[DD-PBE0 on HSE06 geometries] beta-Ga2O3 [C2/m, monoclinic], point defect Hg(Ga), charge 0, spin 1/2, on the Ga site with 6 O at a mean 2.00 Å, about C1 symmetry, nucleus: Ga with 4 O at 1.83 to 1.85 Å, 3.32 Å from the atom with the most spin (remark: the isotropic part lacks core polarization): isotropic ⁶⁹Ga hyperfine coupling a = -28.5 MHz, axial ⁶⁹Ga hyperfine coupling b (A∥ = a + 2b) = 1.54 MHz
[HSE06] HfZrO4 [Pc], Ga on Hf's site next to Ga on Hf's site, polar orthorhombic phase, Hf and Zr in alternate (001) planes, charge -1, spin 1/2, about C1 symmetry, nucleus: Ga with 4 O at 1.90 to 1.97 Å, part of the defect, 2.7 Å from the atom with the most spin (remark: this charge is never the stable one; the isotropic part lacks core polarization): isotropic ⁶⁹Ga hyperfine coupling a = -19.3 MHz, axial ⁶⁹Ga hyperfine coupling b (A∥ = a + 2b) = 0.47 MHz
[PBEsol on HSE06 geometries] gallium nitride GaN, Sn(Ga)–Vac(Ga) center, charge 0, spin 1, about Cs symmetry, nucleus: Ga with 4 N at 1.92 to 1.95 Å, 1.93 Å from the atom with the most spin, mean of 2 alike (remark: the isotropic part lacks core polarization): isotropic ⁶⁹Ga hyperfine coupling a = -41.3 MHz, axial ⁶⁹Ga hyperfine coupling b (A∥ = a + 2b) = 1.59 MHz
[r²SCAN on HSE06 geometries] gallium phosphide GaP, point defect P(Ga), charge +1, spin 1/2, about C3v symmetry, nucleus: Ga with 4 P at 2.35 to 2.43 Å, 4.57 Å from the atom with the most spin, mean of 6 alike (remark: the isotropic part lacks core polarization; in a test radical the isotropic part was over 25% off the all-electron value): isotropic ⁶⁹Ga hyperfine coupling a = -4.79 MHz, axial ⁶⁹Ga hyperfine coupling b (A∥ = a + 2b) = -0.62 MHz